Relaxed structures from a DFT study of interstitial H near the interface of HfO2 on Ge(001)

They can include metastable forms and reference structures, such as a clean host or a free molecule. Learned potentials proposed many of the starting structures, and made any amorphous part.

A periodic cell (Ge88H5Hf37O86, charge -1), relaxed in HSE06:
216
Lattice="11.3521 0 0 0 11.3521 0 -0.0988 -0.4446 27.7928" pbc="T T T"
Ge 0.151 8.285 0.053
Ge 8.512 0.33 0.542
Ge 0.418 2.47 0.511
Ge 8.252 5.594 0.526
H 1.257 7.213 0.498
Ge 5.883 8.014 0.511
Ge 2.621 11.329 0.641
Ge 5.105 3.249 0.717
Ge 3.329 5.041 0.724
Ge 9.971 7.087 1.661
Ge 7.083 9.919 1.69
Ge 4.178 1.352 1.937
Ge 1.183 9.742 1.854
Ge 10.055 1.432 2.018
Ge 1.474 4.123 1.99
Ge 6.982 4.136 1.996
Ge 4.229 6.945 1.975
Ge 11.252 5.596 3.195
Ge 8.523 8.461 3.157
Ge 5.647 11.232 3.233
Ge 2.778 8.485 3.253
Ge 8.529 2.8 3.358
Ge 5.688 5.623 3.445
Ge 0.006 11.237 3.391
Ge 2.796 2.685 3.458
Ge 1.383 6.98 4.632
Ge 7.095 1.285 4.674
Ge 7.132 7.101 4.729
Ge 4.241 9.835 4.714
Ge 9.88 9.822 4.718
Ge 4.246 4.153 4.786
Ge 9.937 4.225 4.768
Ge 1.384 1.291 4.852
Ge 5.694 2.712 6.129
Ge 2.79 5.594 6.114
Ge -0.021 8.388 6.091
Ge 8.483 11.247 6.135
Ge 11.318 2.76 6.197
Ge 8.513 5.654 6.163
Ge 5.672 8.453 6.157
Ge 2.85 11.233 6.195
Ge 7.088 4.172 7.537
Ge 4.211 7.008 7.536
Ge 1.387 9.793 7.546
Ge 4.282 1.324 7.59
Ge 9.886 1.318 7.577
Ge 1.418 4.189 7.581
Ge 9.943 7.03 7.601
Ge 7.091 9.857 7.588
Ge 5.628 5.572 8.938
Ge -0.03 -0.13 8.954
Ge 5.687 -0.096 9.013
Ge 2.852 2.764 8.982
Ge 8.502 2.78 8.986
Ge 0.001 5.594 9.003
Ge 2.788 8.392 8.986
Ge 8.532 8.47 9.012
Ge 1.4 1.306 10.322
Ge 7.063 7.003 10.316
Ge 7.105 1.349 10.409
Ge 4.236 4.196 10.443
Ge 9.966 4.158 10.416
Ge 4.222 9.819 10.365
Ge 1.366 7.015 10.468
Ge 9.95 9.867 10.492
Ge 2.799 -0.095 11.741
Ge 8.532 5.659 11.726
Ge 5.622 8.366 11.747
Ge 0.026 2.665 11.807
Ge 5.677 2.746 11.819
Ge 8.572 0.019 11.874
Ge 2.741 5.558 11.877
Ge 0.002 8.445 11.963
Ge 7.287 4.08 13.111
Ge 7.043 9.895 13.056
Ge 4.157 1.351 13.168
Ge 4.195 6.962 13.237
Ge 1.321 4.121 13.3
Ge 9.891 6.986 13.335
Ge 1.484 9.907 13.324
Ge 10.036 1.335 13.415
Ge 5.911 5.625 14.294
Ge 5.493 -0.206 14.429
Ge 10.806 5.078 14.527
Ge 8.185 8.348 14.526
Ge 9.104 3.282 14.6
Ge 3.175 8.714 14.635
Ge 2.609 2.521 14.683
O 6.771 7.204 14.695
Ge 0.262 0.056 14.879
O 4.367 9.983 15.231
O 1.467 1.314 15.511
H 6.309 0.453 15.559
O 5.875 5.184 16.008
H 11.252 5.342 15.953
O 3.467 2.822 16.16
O 2.574 8.435 16.236
O 7.984 8.795 16.236
O 8.67 3.02 16.302
O 10.897 10.733 16.3
O 2.996 5.612 16.404
O 8.456 5.928 16.694
Hf 6.564 7.102 16.842
O 0.003 7.878 17.024
O 4.947 8.054 17.185
O 4.289 0.525 17.328
Hf 1.813 6.884 17.445
O 8.052 0.503 17.491
O 5.747 3.013 17.515
Hf 7.461 4.173 17.475
O 2.059 10.638 17.549
Hf 3.941 4.368 17.594
Hf 4.002 9.793 17.561
Hf 2.387 1.304 17.69
Hf 6.167 1.078 17.948
O 0.236 5.626 17.94
Hf 0.224 9.689 18.021
Hf 8.146 9.811 18.127
O 2.163 3.317 18.152
Hf 9.806 6.695 18.192
O 6.085 10.271 18.163
O 5.808 5.605 18.363
Hf 9.695 1.556 18.52
O 7.567 7.701 18.521
O 0.464 1.204 18.561
O 9.823 8.607 18.792
O 9.839 10.889 18.803
O 2.755 5.659 18.941
O 1.847 8.323 18.897
O 8.011 2.721 18.988
O 10.432 3.468 18.996
O 8.295 5.249 18.982
Hf 0.873 4.276 19.329
O 3.948 9.868 19.578
O 2.851 1.119 19.74
O 5.724 0.952 19.848
O 4.219 3.763 19.876
Hf 6.747 6.435 19.921
O 0.534 10.204 20.061
O 7.742 10.199 20.1
O 10.227 6.1 20.201
Hf 9.039 4.023 20.488
O 5.924 8.146 20.498
Hf 0.974 0.85 20.622
O 10.031 1.348 20.589
Hf 5.751 10.23 20.597
Hf 2.409 9.091 20.739
Hf 4.408 2.071 20.885
O 1.219 2.856 20.851
Hf 3.389 5.422 20.894
Hf 9.578 10.443 20.913
O 1.229 5.428 21.075
O 7.809 5.441 21.342
O 3.33 7.356 21.34
O 5.351 5.799 21.516
O 9.515 8.591 21.817
O 10.431 3.88 21.945
Hf 10.98 6.708 21.959
O 4.151 9.55 22.033
O 2.005 10.837 21.97
O 8.041 3.03 22.08
O 0.883 8.297 22.125
O 5.418 0.331 22.211
O 10.89 -0.104 22.358
O 8.365 0.156 22.352
O 5.322 3.163 22.438
Hf 5.147 7.79 22.408
O 3.213 1.747 22.48
O 3.028 4.38 22.569
O 6.719 9.289 22.603
Hf 1.014 3.844 22.666
Hf 9.639 1.844 22.801
Hf 6.737 4.514 22.767
Hf 3.652 -0.132 23.304
O 9.491 6.461 23.35
O 6.79 6.789 23.429
Hf 0.623 9.893 23.407
O 0.31 2.064 23.474
Hf 8.382 8.261 23.486
O 0.531 5.626 23.6
Hf 6.81 -0.123 23.735
Hf 3.893 3.149 23.976
O 4.579 7.473 24.322
O 10.326 9.04 24.316
O 2.436 9.87 24.294
O 9.514 3.327 24.46
O 6.501 1.74 24.645
O 5.018 10.414 24.596
O 9.015 0.953 24.688
O 1.924 3.652 24.68
O 7.411 4.643 24.699
O 4.931 4.734 24.708
O 7.928 9.831 24.799
O 3.141 1.362 24.909
Hf 9.494 5.251 25.004
O 0.267 -0.126 25.065
Hf 1.166 1.695 25.3
Hf 6.019 6.313 25.29
Hf 1.498 5.685 25.503
O 8.21 7.087 25.499
Hf 9.71 10.577 25.461
O 2.205 7.49 25.642
Hf 3.664 8.876 25.58
Hf 8.014 2.499 25.668
O 11.024 5.69 26.18
H 8.436 7.576 26.295
O 5.224 7.817 26.644
O -0.084 2.511 26.67
O 8.623 4.254 26.86
O 2.707 4.904 26.895
H 5.391 2.482 27.051
O 7.929 1.196 27.231
O 3.346 9.949 27.221
O 9.473 10.218 27.352
O 1.547 0.847 27.592
O 6.777 6.171 27.591

A periodic cell (Ge88H5Hf37O86, net moment 1 μB), relaxed in HSE06:
216
Lattice="11.3521 0 0 0 11.3521 0 -0.0988 -0.4446 27.7928" pbc="T T T"
Ge 8.676 0.09 0.524
Ge 0.423 2.447 0.514
Ge 8.208 5.519 0.501
Ge 5.889 7.983 0.494
Ge 0.245 8.109 0.475
Ge 2.682 0.009 0.613
H 1.39 7.047 0.58
Ge 5.122 3.209 0.696
Ge 3.34 5.008 0.701
Ge 9.864 6.938 1.75
Ge 7.098 9.852 1.688
Ge 1.308 9.812 1.911
Ge 4.211 1.339 1.96
Ge 10.073 1.377 1.999
Ge 1.498 4.082 1.986
Ge 6.972 4.093 2.017
Ge 4.254 6.898 1.962
Ge 11.288 5.531 3.229
Ge 8.507 8.43 3.198
Ge 5.678 11.197 3.227
Ge 8.533 2.738 3.341
Ge 2.819 8.421 3.275
Ge 0.001 11.215 3.42
Ge 2.811 2.657 3.47
Ge 5.688 5.586 3.459
Ge 7.105 1.248 4.685
Ge 1.391 6.951 4.654
Ge 4.269 9.811 4.717
Ge 9.893 9.78 4.738
Ge 4.252 4.121 4.804
Ge 9.934 4.161 4.77
Ge 7.132 7.049 4.753
Ge 1.408 1.26 4.865
Ge 5.704 2.68 6.139
Ge 2.802 5.564 6.132
Ge -0.009 8.357 6.113
Ge 8.494 11.216 6.147
Ge -0.021 2.721 6.209
Ge 8.527 5.608 6.171
Ge 5.682 8.421 6.172
Ge 2.869 11.2 6.204
Ge 7.095 4.14 7.548
Ge 4.293 1.297 7.601
Ge 9.893 1.289 7.59
Ge 1.424 4.162 7.591
Ge 4.218 6.983 7.552
Ge 9.948 6.995 7.61
Ge 1.4 9.768 7.557
Ge 7.1 9.83 7.6
Ge 5.638 5.547 8.948
Ge 5.697 -0.119 9.024
Ge 2.861 2.739 8.991
Ge 8.511 2.755 8.996
Ge 0.009 5.568 9.014
Ge 2.797 8.37 9
Ge 8.539 8.44 9.021
Ge -0.019 11.199 8.964
Ge 1.405 1.288 10.332
Ge 7.068 6.981 10.33
Ge 7.111 1.331 10.418
Ge 9.97 4.139 10.424
Ge 4.228 9.802 10.376
Ge 4.243 4.178 10.452
Ge 1.37 6.997 10.475
Ge 9.956 9.845 10.498
Ge 2.807 -0.108 11.749
Ge 8.539 5.64 11.74
Ge 0.029 2.652 11.812
Ge 5.687 2.732 11.829
Ge 5.625 8.349 11.756
Ge 8.578 0.002 11.879
Ge 2.747 5.545 11.882
Ge 0.006 8.428 11.972
Ge 7.293 4.066 13.13
Ge 7.045 9.883 13.057
Ge 4.162 1.344 13.174
Ge 4.193 6.952 13.248
Ge 1.323 4.112 13.3
Ge 9.895 6.972 13.349
Ge 1.487 9.896 13.326
Ge 10.037 1.327 13.418
Ge 5.914 5.62 14.298
Ge 5.497 -0.215 14.43
Ge 10.815 5.067 14.541
Ge 8.186 8.34 14.529
Ge 9.114 3.271 14.62
Ge 3.172 8.709 14.645
Ge 2.613 2.522 14.683
O 6.763 7.206 14.691
Ge 0.266 0.056 14.872
O 4.358 9.986 15.227
O 1.466 1.317 15.502
H 6.316 0.44 15.559
O 5.871 5.189 16.012
H 11.264 5.328 15.967
O 3.447 2.843 16.168
O 2.554 8.455 16.243
O 7.975 8.802 16.232
O 8.694 3.02 16.332
O 10.886 10.749 16.291
O 2.985 5.641 16.422
O 8.442 5.941 16.686
Hf 6.543 7.117 16.843
O -0.021 7.902 17.026
O 4.934 8.08 17.174
O 4.273 0.544 17.318
O 8.023 0.524 17.472
O 5.731 3.037 17.52
Hf 7.449 4.192 17.467
Hf 1.789 6.909 17.458
Hf 3.921 4.392 17.608
Hf 3.984 9.816 17.563
O 2.043 10.662 17.553
Hf 2.371 1.33 17.688
Hf 6.145 1.1 17.944
O 0.212 5.654 17.947
Hf 0.206 9.716 18.018
Hf 8.126 9.836 18.113
O 2.145 3.344 18.161
Hf 9.782 6.73 18.187
O 6.063 10.292 18.168
O 5.78 5.632 18.364
Hf 9.679 1.591 18.479
O 7.553 7.716 18.517
O 0.45 1.236 18.551
O 9.804 8.644 18.799
O 9.821 10.926 18.774
O 1.817 8.347 18.908
O 7.995 2.737 18.984
O 10.414 3.498 18.991
O 8.267 5.269 18.977
O 2.722 5.682 18.959
Hf 0.853 4.305 19.337
O 3.927 9.89 19.58
O 2.838 1.147 19.74
O 5.708 0.977 19.846
O 4.202 3.796 19.895
Hf 6.724 6.456 19.922
O 0.511 10.237 20.058
O 7.726 10.212 20.083
O 10.191 6.153 20.193
Hf 9.003 4.036 20.473
O 5.907 8.172 20.5
Hf 0.959 0.884 20.615
O 10.021 1.372 20.563
Hf 5.737 10.258 20.585
Hf 2.386 9.126 20.746
Hf 4.392 2.094 20.887
O 1.213 2.894 20.855
Hf 3.366 5.456 20.906
Hf 9.566 10.47 20.881
O 1.189 5.471 21.103
O 7.78 5.452 21.339
O 3.308 7.389 21.345
O 5.327 5.829 21.528
O 9.516 8.636 21.818
O 10.407 3.887 21.917
Hf 10.94 6.771 21.936
O 4.131 9.584 22.035
O 1.981 10.872 21.975
O 8.017 3.045 22.078
O 5.388 0.373 22.207
O 0.864 8.334 22.152
O 10.871 -0.07 22.335
O 8.333 0.178 22.305
Hf 5.13 7.824 22.404
O 3.193 1.789 22.485
O 5.297 3.184 22.458
O 2.985 4.445 22.6
O 6.703 9.336 22.598
Hf 9.649 1.854 22.731
Hf 0.973 3.885 22.668
Hf 6.727 4.529 22.779
Hf 3.626 -0.101 23.298
O 9.448 6.531 23.311
O 0.324 2.073 23.437
O 6.779 6.855 23.422
Hf 0.579 9.941 23.423
Hf 8.366 8.334 23.487
Hf 6.799 -0.082 23.705
O 0.39 5.626 23.665
Hf 3.855 3.2 23.968
O 4.553 7.483 24.321
O 10.279 9.117 24.347
O 2.409 9.899 24.304
O 9.573 3.385 24.446
O 9.125 0.994 24.57
O 4.993 10.445 24.587
O 6.605 1.753 24.691
O 1.877 3.699 24.692
O 4.975 4.745 24.689
O 7.474 4.728 24.68
O 7.902 9.906 24.813
O 3.116 1.409 24.914
Hf 9.539 5.323 24.936
O 0.24 -0.1 25.099
Hf 1.14 1.727 25.27
Hf 6.044 6.339 25.267
Hf 1.45 5.729 25.524
O 8.226 7.143 25.495
Hf 9.664 10.643 25.533
Hf 8.171 2.458 25.645
Hf 3.66 8.896 25.553
O 2.175 7.522 25.68
O 10.987 5.806 26.242
H 8.463 7.658 26.271
O 5.237 7.822 26.639
O 11.249 2.5 26.685
O 8.638 4.167 26.886
O 2.673 4.923 26.901
O 8.308 0.835 26.992
H 5.467 2.388 27.06
O 3.391 9.95 27.225
O 9.611 9.9 27.385
O 1.563 0.842 27.6
O 6.785 6.139 27.573

A periodic cell (Ge88H4Hf37O86), relaxed in r2SCAN:
215
Lattice="11.3521 0 0 0 11.3521 0 -0.0988 -0.4446 27.7928" pbc="T T T"
Ge 0.132 7.564 0.317
Ge 8.691 0.158 0.49
Ge 0.415 2.473 0.499
Ge 8.118 5.465 0.548
Ge 5.896 7.973 0.5
Ge 2.632 -0.008 0.569
Ge 5.065 3.115 0.648
Ge 3.347 4.966 0.692
H 1.358 6.71 0.721
Ge 1.174 9.658 1.601
Ge 7.116 9.858 1.634
Ge 9.733 6.824 1.819
Ge 4.244 6.867 1.937
Ge 4.151 1.288 1.97
Ge 10.061 1.398 1.996
Ge 6.897 3.991 2
Ge 1.496 4.067 1.998
Ge 2.713 8.375 3.146
Ge 8.471 8.441 3.196
Ge 5.656 11.151 3.191
Ge 8.492 2.7 3.346
Ge 11.255 5.472 3.261
Ge 11.324 11.104 3.275
Ge 5.654 5.535 3.435
Ge 2.781 2.623 3.479
Ge 1.359 6.932 4.634
Ge 4.193 9.764 4.631
Ge 7.063 1.206 4.677
Ge 7.098 7.005 4.724
Ge 9.884 9.762 4.717
Ge 1.36 1.169 4.788
Ge 4.222 4.092 4.806
Ge 9.879 4.115 4.783
Ge 5.676 2.651 6.133
Ge 2.768 5.54 6.117
Ge 11.317 8.334 6.102
Ge 5.618 8.383 6.114
Ge 8.468 11.185 6.129
Ge 11.296 2.646 6.167
Ge 8.492 5.587 6.169
Ge 2.835 11.158 6.16
Ge 7.064 4.113 7.543
Ge 4.186 6.956 7.539
Ge 1.377 9.743 7.542
Ge 4.255 1.261 7.574
Ge 9.86 1.253 7.583
Ge 1.386 4.115 7.554
Ge 9.919 6.972 7.599
Ge 7.053 9.791 7.559
Ge 5.611 5.526 8.941
Ge 2.83 2.711 8.97
Ge 8.487 2.733 8.988
Ge -0.021 5.532 8.993
Ge 2.772 8.348 8.988
Ge 8.498 8.415 9.003
Ge 5.668 11.206 9
Ge 11.31 11.173 8.955
Ge 1.377 1.269 10.325
Ge 7.042 6.957 10.329
Ge 7.083 1.308 10.403
Ge 9.941 4.119 10.423
Ge 4.216 4.152 10.438
Ge 4.202 9.781 10.365
Ge 1.343 6.97 10.456
Ge 9.926 9.822 10.483
Ge 2.786 -0.121 11.742
Ge 8.512 5.618 11.749
Ge 5.602 8.335 11.75
Ge 0.009 2.638 11.812
Ge 5.669 2.718 11.824
Ge 8.556 -0.014 11.867
Ge 2.724 5.529 11.868
Ge -0.019 8.406 11.963
Ge 7.028 9.869 13.049
Ge 4.142 1.33 13.167
Ge 7.265 4.053 13.155
Ge 4.166 6.94 13.238
Ge 1.302 4.107 13.296
Ge 1.462 9.889 13.323
Ge 10.014 1.314 13.417
Ge 9.874 6.956 13.354
Ge 5.877 5.617 14.309
Ge 5.492 -0.216 14.422
Ge 8.17 8.338 14.534
Ge 9.108 3.259 14.639
Ge 10.804 5.061 14.554
Ge 3.16 8.711 14.632
Ge 2.607 2.527 14.676
O 6.735 7.208 14.7
Ge 0.248 0.059 14.882
O 4.364 9.974 15.231
O 1.456 1.326 15.508
H 6.309 0.444 15.55
O 5.821 5.197 16.029
H 11.257 5.323 15.979
O 3.466 2.853 16.151
O 2.542 8.474 16.235
O 7.962 8.813 16.238
O 10.859 10.788 16.318
O 8.724 3.007 16.366
O 2.966 5.656 16.395
O 8.427 5.937 16.677
Hf 6.534 7.124 16.854
O -0.035 7.935 17.031
O 4.909 8.064 17.209
O 4.275 0.542 17.301
O 8.032 0.526 17.466
O 5.741 3.038 17.51
Hf 7.462 4.196 17.482
Hf 1.784 6.928 17.45
O 2.036 10.677 17.545
Hf 3.933 4.417 17.58
Hf 3.968 9.815 17.562
Hf 2.379 1.348 17.689
Hf 6.148 1.101 17.921
O 0.21 5.679 17.95
Hf 0.207 9.744 18.035
O 2.142 3.368 18.138
Hf 8.134 9.85 18.132
Hf 9.78 6.756 18.2
O 6.069 10.285 18.175
O 5.798 5.635 18.373
Hf 9.69 1.606 18.474
O 7.575 7.723 18.514
O 0.461 1.248 18.558
O 9.816 8.663 18.846
O 9.826 10.947 18.8
O 2.734 5.71 18.935
O 1.835 8.371 18.901
O 8.007 2.743 19
O 10.432 3.516 18.987
O 8.29 5.276 18.98
Hf 0.865 4.324 19.339
O 3.926 9.925 19.577
O 2.852 1.17 19.729
O 5.722 0.993 19.827
O 4.205 3.812 19.858
Hf 6.746 6.462 19.932
O 7.738 10.229 20.107
O 0.526 10.257 20.071
O 10.192 6.198 20.197
Hf 9.024 4.042 20.482
O 5.936 8.196 20.489
Hf 0.971 0.919 20.631
O 10.055 1.413 20.579
Hf 5.738 10.275 20.573
Hf 2.396 9.147 20.752
Hf 4.412 2.123 20.861
O 1.241 2.932 20.866
Hf 3.377 5.482 20.878
Hf 9.586 10.45 20.913
O 1.197 5.519 21.1
O 7.802 5.449 21.341
O 3.324 7.411 21.334
O 5.336 5.834 21.486
O 10.438 3.945 21.915
Hf 10.935 6.82 21.944
O 9.533 8.629 21.872
O 4.162 9.602 22.035
O 2.01 10.903 21.974
O 8.059 3.055 22.111
O 5.423 0.387 22.194
O 0.89 8.364 22.155
O 10.902 -0.054 22.348
O 8.377 0.198 22.325
O 5.326 3.207 22.426
Hf 5.159 7.821 22.39
O 3.223 1.81 22.466
O 3.009 4.473 22.574
Hf 9.701 1.889 22.722
Hf 0.985 3.96 22.687
O 6.732 9.311 22.662
Hf 6.749 4.545 22.798
Hf 3.653 -0.065 23.278
O 9.488 6.51 23.343
O 0.367 2.118 23.42
O 6.79 6.79 23.351
Hf 0.617 9.962 23.441
Hf 8.36 8.301 23.602
Hf 6.837 -0.056 23.691
O 0.49 5.741 23.714
Hf 3.887 3.242 23.947
O 4.639 7.553 24.323
O 2.458 9.911 24.302
O 10.335 9.131 24.388
O 9.663 3.561 24.499
O 9.258 1.095 24.587
O 6.691 1.784 24.647
O 5.028 10.499 24.6
O 1.914 3.754 24.683
O 7.49 4.668 24.733
O 5.01 4.774 24.654
O 7.951 9.979 24.836
O 3.142 1.445 24.905
O 0.307 -0.059 25.096
Hf 9.428 5.501 25.079
Hf 1.171 1.78 25.262
Hf 6.139 6.391 25.281
Hf 1.55 5.822 25.497
O 8.145 7.101 25.455
Hf 3.789 8.989 25.536
Hf 9.72 10.689 25.534
Hf 8.245 2.551 25.604
O 2.315 7.549 25.712
O 11.1 6.28 26.437
O 5.279 7.856 26.647
O -0.08 2.587 26.678
O 8.735 4.246 26.934
O 2.627 4.909 26.911
O 8.317 0.915 26.976
H 5.428 2.306 27.018
O 3.483 10.03 27.211
O 9.745 10.03 27.413
O 1.567 0.881 27.564
O 6.709 6.062 27.598
